1. cubic In3GaAs4 in #215, ε = +1.6% along [111], all other strain components zero: MACE-MPA-0 (machine-learned potential) strain energy per atom 2.174 meV per atom, uniaxial stress (+ tensile, − compressive) 1.523 GPa
2. cubic NaBaTiBiO6 in #216, ε = +2% along [001], all other strain components zero: DFT-PBEsol strain energy per atom 4.270 meV per atom, uniaxial stress (+ tensile, − compressive) 5.250 GPa
3. CdSn3O4, sheet, +1% uniaxial strain in its plane, at right angles to a shortest lattice vector: MACE-MPA-0 (machine-learned potential) strain energy per atom 0.657 meV per atom, uniaxial membrane stress (negative in compression) 0.534 N/m
4. monoclinic Zr2NiP in #11, biaxially strained by +1.6% in the (001) plane: MACE-MPA-0 (machine-learned potential) strain energy per atom 6.497 meV per atom, mean biaxial stress (tension positive) 3.864 GPa
5. tetragonal CaMgHf2P4 in #123, strained +6.75% in shear between [110] and [001]: PET-OMat-S (machine-learned potential) strain energy per atom 12.71 meV per atom, σ_shear 3.171 GPa
6. antifluorite potassium selenide in #225, biaxially strained by -1.5% in the (001) plane: DFT-r2SCAN strain energy per atom 1.877 meV per atom, mean biaxial stress (tension positive) -0.512 GPa
7. cubic Ba2SnTiO6 in #225, biaxially strained by -1% in the (001) plane: PET-OMat-S+D3(BJ) (machine-learned potential) strain energy per atom 2.616 meV per atom, mean biaxial stress (tension positive) -3.144 GPa
8. Hf2AlTiC4 in Pmmm, +1% uniaxial strain along [100]: PET-OMAD-S (machine-learned potential) strain energy per atom 1.280 meV per atom, uniaxial stress (+ tensile, − compressive) 3.653 GPa